Computed values

With r2SCAN, we obtain for GdSn3 (Pm-3m) a density ρ of 8.19 g/cm³, a formation energy with respect to competing phases of 46 meV per atom, an energy of cohesion of 3.87 eV/atom and a total DOS at the Fermi energy of 0.58 per eV per atom. With HSE06, we obtain for Ba2In5As5 (No. 62) a calculated Eg (direct) of 0.60 eV.